Computed values

r2SCAN+rVV10//rev-vdW-DF2 run on fluorine transfer from adsorbed SiH2F2 to the Si-terminated HfSi(210) surface (b < c < a setting) to form adsorbed SiH2F (remark: not checked against measurements) finished: ΔE_r (each adsorbed species calculated separately) = 0.01 eV
r2SCAN molecular dynamics run on O-modified W(110) (4.7 O nm⁻² added to the bare surface), recoil ejection of W from the surface, out-of-plane outward kick to W, recoil energy 12.58 eV, surface bonds 10 W-W and 2 W-O, 1.15 Å below the highest atom, 0.85 nm² cell, T 0 K, one MD run finished: spin moment inside the atomic spheres of the tungsten at 15.43 fs = 0.00 μB, spin moment inside the atomic spheres of the tungsten at 32.27 fs = 1.11 μB, spin moment inside the atomic spheres of the tungsten at 47.24 fs = 2.22 μB, spin moment inside the atomic spheres of the tungsten at 68.24 fs = 2.84 μB, spin moment inside the atomic spheres of the tungsten at 89.24 fs = 3.31 μB, spin moment inside the atomic spheres of the tungsten at 116.24 fs = 3.80 μB
RPBE//rev-vdW-DF2 run on reaction 2 MoOCl4(g) + 2/3 Si3H8(g) → MoSi2(s) + MoO2Cl2(g) + 3 Cl2(g) + 8/3 H2(g) (remark: this method missed its lab check, putting depositions too far uphill) finished: ΔE_el for the reaction = 4.52 eV, ΔG at 200 °C with each gas at 1 bar = 2.23 eV, ΔG at 300 °C with each gas at 1 bar = 1.80 eV, ΔG at 400 °C with each gas at 1 bar = 1.36 eV
ωB97M-V/C-PCM//B3LYP-D4 run on aqueous cleavage of the Si-O bond of Si(OH)3-OAs(OH)2 (a cluster model of arsenic-doped oxide) by HO2⁻ (keeping its O-O bond), extra explicit waters: 3, etchant: 1 M, mechanism: associative (remark: this method missed its lab check) finished: ΔG of the reactant complex vs. separated reactants (25 °C) = -26.2 kJ/mol, G(TS1) − G(separated reactants) for Si–O formation at 25 °C = 9.5 kJ/mol, relative Gibbs energy of the intermediate adduct (25 °C, separated reactants taken as zero) = -4.1 kJ/mol, G(TS2) − G(separated reactants) for the Si–O bond-breaking step at 25 °C = 14.4 kJ/mol, Gibbs free energy of the product complex relative to the separated reactants at 25 °C = -22.2 kJ/mol
transition-state theory on r2SCAN+rVV10 run on otherwise clean GaAs(110), reaction H* + H* → H2(g) (recombinative desorption) at two bonded surface atoms (In-H and As-H), 1.35 nm² cell (remark: this method missed its lab check on barriers; a higher saddle may lie on the way) finished: base-10 logarithm of the barrier-crossing rate constant in s⁻¹ at 400 °C = 2.8, base-10 logarithm of the barrier-crossing rate constant in s⁻¹ at 550 °C = 4.7, base-10 logarithm of the barrier-crossing rate constant in s⁻¹ at 700 °C = 6.0
DD-PBE0 on HSE06 geometries run on HfO2 (space group Pca21, orthorhombic), Hf-site Ti, charge +2, spin 1, about C1 symmetry, nucleus: Ti with 7 O at 1.91 to 2.25 Å, part of the defect, 2.25 Å from the atom with the most spin (remark: transition-metal guests' couplings missed their lab check; a lower, rearranged state exists; much of the isotropic part may be the PAW potential's error; the electron may be partly the host's own; the orbital term is left out, and may be large) finished: isotropic hyperfine parameter a for ⁴⁷Ti = 3.24 MHz
rev-vdW-DF2//r2SCAN+rVV10 run on alpha-PdCl2(110), reaction Pd* + 2 Cl* + en(g) → Pd vacancy + PdCl2(en)(g) (en = ethylenediamine) at a top Pd atom (originally bonded to 4 Cl), simulation cell with a 1.55 nm² cross-section parallel to the surface (remark: not checked against measurements) finished: ΔE_rxn per atom removed (overall reaction) = 1.63 eV
RPBE//rev-vdW-DF2 run on the reaction Ir(hfac)(CO)2* + O* → Ir(hfac)(CO)* + CO2* on Ir(211), hfac: hexafluoroacetylacetonate (remark: this method puts whole depositions too far uphill) finished: ΔE_r (each adsorbed species calculated separately) = 0.50 eV
rev-vdW-DF2 run on (0001) face of 4H-SiC fully covered with OH, one on each surface Si atom, ordered monolayer of the silanetriol C4H12O3Si (O-H* + R-Si(OH)3 → O-Si(OH)2R* + H2O, R = butyl), 3.49 molecules/nm², 2 per cell (remark: this kind of calculation missed its lab check; on the hexagonally stacked one of this polytype's two terraces; such tilts were far too large; the silanes aren't cross-linked) finished: average tail tilt angle from the surface normal = 22 degrees
ωB97M-V/SMD//B3LYP-D4 run on aqueous reaction of the HF2⁻ ion with B(OH)2-OSi(OH)3 (a model cluster for borosilicate glass) that breaks the B–O bond, extra explicit waters: 2, etchant: 1 M, mechanism: associative (remark: this method missed its lab check) finished: electronic complexation energy (reactant complex minus separated reactants) = -58.0 kJ/mol, electronic energy of TS1 (B–F bond formation) relative to the isolated reactants = -31.0 kJ/mol, electronic energy of the intermediate adduct with respect to the isolated reactants = -58.2 kJ/mol, electronic energy of TS2 (B-O bond cleavage and H transfer) relative to the separated reactants = -32.6 kJ/mol, electronic energy of the product complex relative to the isolated reactants = -88.1 kJ/mol
optB88-vdW on rev-vdW-DF2 geometries run on unmodified copper (100), ordered monolayer of the thiol C11H22S (R-SH → RS* + ½ H2, R = undec-10-enyl), 3.94 molecules/nm², 1 per cell (remark: not checked against measurements; noisy by about 0.05 eV) finished: work function of the bare surface = 4.84 eV
r2SCAN+rVV10 on rev-vdW-DF2 geometries run on bare tetragonal SrTiO3(001), TiO2-ended, ordered monolayer of the phosphonic acid C4H11O3P (R-PO(OH)2 → RPO3H* + H*, R = butyl, H* on a surface anion), 4.95 molecules/nm², 3 per cell (remark: not checked against measurements; a proton has passed between the heads, so the equation gives their average form) finished: average reaction energy per adsorbate (uncoated surface and gas as reference, negative = favourable) = -2.97 eV
B3LYP-D4/C-PCM run on second transition state in the aqueous cleavage of the Si-B bond of Si(OH)3-BH3⁻ (a cluster model of boron-doped silicon) by F⁻, 3 further explicit waters, etchant at 1 mol/L, dissociative path; at this point: 3 H transfers (remark: continuum solvation is poor at so high a charge) finished: d(Si–B) for the bond to the leaving group = 2.493 angstrom, imaginary frequency magnitude = 926 cm-1
DFT-LDA run on parallel bilayer of CdI2-type ZnBr2 on HfSe2 midway between AbC AbC and AbC BcA stacking, stacking order: bottom → top, anions: uppercase, in-plane lattices: strained to match (remark: not checked against measurements) finished: interlayer sliding energy measured from the AbC AbC registry = 19.57 meV per unit cell, interlayer separation measured between the facing planes of atoms = 3.166 angstrom, electrostatic potential jump from the vacuum below to the vacuum above = 113.4 mV
GGA-PBEsol run on 2×1-reconstructed (100) face of silicon with one hydrogen atom chemisorbed on every dimer atom, band of the rock of CH3 bonded to N (the 2nd highest in wavenumber of 3 such; one mode per cell) at the reacting site after the step Si-H* + Mo(NtBu)2(NMe2)2 → Si-Mo(NtBu)2(NMe2)* + HNMe2, cell covering 1.2 square nanometres (remark: not checked against measurements; the product may have lower forms) finished: infrared intensity I_⊥ (per cell, field perpendicular to the surface plane) = 0.2 km/mol
PBEsol on HSE06 geometries run on hexagonal GaN, interstitial Ru, charge +1, spin 1/2, about Cs symmetry, nucleus: Ga with 4 N at 1.94 to 1.95 Å, 4.12 Å from the atom with the most spin, mean of 2 alike (remark: this charge is never the stable one) finished: ⁶⁹Ga quadrupole coupling constant = 11.0 MHz, spin-up minus spin-down electron count in the atom's Voronoi cell = 0.002 electrons
r²SCAN run on a-InGaO (In:Ga = 1:1), O atom (bonded to 1 In and 2 Ga; 3.20 Å from the defect) at interstitial H (charge +1; as a hydroxyl; nearest metals Ga at 2.4 Å, Ga at 2.7 Å, In at 2.8 Å, In at 2.8 Å and In at 2.8 Å) (remark: such values missed their lab check; a learned potential made the glass) finished: nuclear quadrupole coupling constant C_Q of ¹⁷O = 5.42 MHz, asymmetry parameter of the nuclear quadrupole interaction = 0.69
transition-state theory with Eckart tunneling on r2SCAN-D4//ωB97X-D3(BJ) run on gas-phase oxidative addition Pt(acac)2 + CH3OH → PtH(CH3O)(acac)2, acac: acetylacetonate (remark: the same calculation in ωB97M-V missed its lab check on rates; may be far slower at low pressure) finished: log10 of the high-pressure-limit rate constant (cm³ molecule⁻¹ s⁻¹) at 100 °C = -36.3, log10 of the high-pressure-limit rate constant (cm³ molecule⁻¹ s⁻¹) at 200 °C = -31.7, log10 of the high-pressure-limit rate constant (cm³ molecule⁻¹ s⁻¹) at 300 °C = -28.5, log10 of the high-pressure-limit rate constant (cm³ molecule⁻¹ s⁻¹) at 400 °C = -26.3
harmonic transition-state theory on rev-vdW-DF2 run on reaction SiCl3N(C(CH3)(NCH3))(CH3)* → SiCl2N(C(CH3)(NCH3))(CH3)* + Cl* on Ni/Si-terminated NiSi(010) (axes b < a < c) (remark: this method missed its lab check on barriers; a lower, chelated state may have been missed; the saddle is mainly another motion than the bond's breaking) finished: log10(k_f/s⁻¹) at 200 °C = 6.3, log10(k_f/s⁻¹) at 300 °C = 7.4, log10(k_f/s⁻¹) at 400 °C = 8.2
r2SCAN+rVV10 run on nonpolar o-phase (Pbcn) Hf0.5Zr0.5O2 (111) film with 5 layers of metal ions and vacuum on both sides, Miller indices referred to a 4.9 × 5.7 × 5.2 Å cell, alternating Hf and Zr planes, under -1.5% biaxial strain, clean surfaces (remark: not checked against measurements; it may have no barrier to the lower form; only metastable) finished: average M–O_2c bond length on the negative polar face = 2.00 angstrom, average Bader charge of 2-fold cation-coordinated oxygen at the negatively polarized surface = -1.26 e, average M–O_3c bond length on the negative polar face = 2.12 angstrom, average Bader charge of 3-fold cation-coordinated oxygen at the negatively polarized surface = -1.32 e, average M–O_4c bond length on the negative polar face = 2.26 angstrom, average Bader charge of 4-fold cation-coordinated oxygen at the negatively polarized surface = -1.40 e
rev-vdW-DF2 run on Co on Zr's site in free-standing monolayer 1T-ZrSe2 finished: favored charge state with the Fermi energy at the gap centre = -1 e
r²SCAN run on a-InGaZnO (In:Ga:Zn = 2:1:2), O atom (bonded to 1 In and 3 Zn; 2.31 Å from the defect) at an O vacancy (charge 0; the missing O was bonded to 1 Ga and 3 Zn; nearest metals Zn at 1.2 Å, Ga at 1.9 Å, Zn at 2.3 Å, Zn at 2.6 Å and Zn at 3.6 Å) (remark: such values missed their lab check; a learned potential made the glass) finished: nuclear quadrupole coupling constant C_Q of ¹⁷O = 2.33 MHz, asymmetry parameter of the nuclear quadrupole interaction = 0.73
rev-vdW-DF2 run on solid Fe(C10H14O2)(CO)3 (C10H14O2 has SMILES CC(=O)OC1=CCC(C)(C)C=C1), P21/c molecular crystal with 4 formula units in the primitive unit cell finished: average iron–carbon bond length = 1.951 angstrom, shortest intermolecular O···H distance = 2.35 angstrom, shortest intermolecular O···C distance = 3.04 angstrom, shortest intermolecular C···H distance = 2.79 angstrom, shortest intermolecular Fe···O distance = 3.79 angstrom
HSE run on wurtzite AlN, pair made of Al-site Mg and Al-site Li, charge 0, spin 3/2, about Cs symmetry, nucleus: Al with 4 N at 1.87 to 1.89 Å, 3.74 Å from the atom with the most spin, mean of 2 alike (remark: the isotropic part lacks core polarization) finished: ²⁷Al principal hyperfine constant A_ii (smallest in magnitude) = -8.16 MHz, aluminum-27 A-tensor principal value ranked second by magnitude = -9.17 MHz, aluminum-27 A-tensor principal value with the largest magnitude = -9.31 MHz